Compound	Space group	System	Theory	Remark	Result	experiment
Nb-Ru-Pt compound NbRuPt2	P4/mmm	-	HSE06	-	single-crystal elastic constant C33 467.3 GPa; single-crystal elastic constant C44 190.4 GPa; polycrystalline Poisson's ratio ν (Hill average) 0.273	-
Sb2STe2	-	As substituting for Te (site 1 of 4) in a sheet, 1 in 8	PBEsol	doubtful	E_vac − E_F 5.4 eV	-
BaSrLa2N2Se2	Pc	-	PET-OMat-S (machine-learned potential)	-	bulk modulus K 40 GPa	-
Sc5SiS4(110) surface	I4/m	5.8 Å film	HSE06	doubtful: it includes the strain energy of another functional's geometry	γ_surf 0.8 J m-2	-
Chevrel-phase Mo3Te4	-	I replacing Te (3-fold site), 1 in 16	PBEsol	-	substitution energy E_sub -0.4 eV	-
In2GaPSb2	I-4m2	(100) surface, 6.6 Å film	r2SCAN	-	ionization potential (IP) 4.8 eV	-
titanium tantalum niobium carbide TiTa2NbC4	P4/mmm	-	r2SCAN	-	theoretical band gap E_g 0.0 eV	-
Pb2SeTe	C2/m	-	HSE06	-	enthalpy of formation -0.5 eV atom⁻¹	-
VMoMn4	F-43m	-	MGGAC	-	density of states within about 0.4 eV of the Fermi energy 1.289 states/eV per atom	-
La4GeAs2	I-42d	In replacing Ge, 1 in 4	LDA	-	density of states within about 0.4 eV of the Fermi energy 0.766 states/eV per atom	-
MgLaNi2Ga2	P-3m1	(11-20) surface, 6.3 Å film	LDA	-	density of states within about 0.2 eV of the Fermi energy 0.832 states/eV per atom	-
Ba-Sr-Pd-Ag compound BaSrPdAg	F-43m	-	LDA	-	density of states within about 0.2 eV of the Fermi energy 0.568 states/eV per atom; average Fermi velocity 5.303 10⁵ m/s	-
Cr-Ir-Ni compound CrIrNi	-	(010)-oriented film, about 8 Å thick (on the ordered crystal's own axes), with W for the outermost Cr	r2SCAN	-	E_vac − E_F 5.3 eV	-
MoCu	P4/mmm	(110) surface, 7.2 Å film	LDA	-	density of states within about 0.2 eV of the Fermi energy 0.844 states/eV per atom	-
InAuCuBi	P3m1	neutral In-on-Bi antisite, 36-atom cell	PBEsol	-	density of states within about 0.4 eV of the Fermi energy 0.367 states/eV per atom	-
Pb3O4 (trilead tetraoxide)	Pbam	Be replacing Pb (site 2 of 2), 1 in 12	PBE0	-	theoretical largest E_g near the Fermi energy 2.854 eV; theoretical energy of the lowest unoccupied state relative to the highest occupied state 2.854 eV	undoped Pb3O4 (red lead, P42/mbc): band gap = 2.25 eV